{"formula": "intermetallic SrRu3Ga2", "sg": "P6/mmm", "xc": "PBEsol", "elastic constant C13 [GPa]": 108.1, "elastic constant C33 [GPa]": 256.0, "elastic constant C44 [GPa]": 73.58, "largest atomic spin magnetic moment [μB]": 0.671, "ν_VRH": 0.327, "aggregate compressional wave velocity VP [km/s]": 5.090}
{"formula": "MgZn2F6 (magnesium zinc fluoride)", "sg": "P-31m", "xc": "vdW-DF-cx", "elastic constant C13 [GPa]": 76.73, "elastic constant C33 [GPa]": 114.0, "elastic constant C44 [GPa]": 56.06, "ν_VRH": 0.318, "aggregate compressional wave velocity VP [km/s]": 5.916, "vt (polycrystal) [km/s]": 3.057}
{"formula": "intermetallic Hf4WCr", "sg": "P4/mmm", "xc": "PBEsol", "elastic constant C13 [GPa]": 96.82, "elastic constant C33 [GPa]": 172.1, "elastic constant C44 [GPa]": 34.66, "largest atomic spin magnetic moment [μB]": 0.905, "ν_VRH": 0.356, "aggregate compressional wave velocity VP [km/s]": 3.623}
{"formula": "ordered Mg0.5Cd0.5SiP2", "sg": "I-4", "xc": "PBEsol", "elastic constant C13 [GPa]": 65.96, "elastic constant C33 [GPa]": 95.69, "elastic constant C44 [GPa]": 51.01, "ν_VRH": 0.302, "aggregate compressional wave velocity VP [km/s]": 6.372, "vt (polycrystal) [km/s]": 3.393}